{"compound": "EuPd₂Si₂", "space_group": "I4/mmm", "method": "MACE-MPA-0 (machine-learned potential)", "volume [A^3/atom]": 18.1}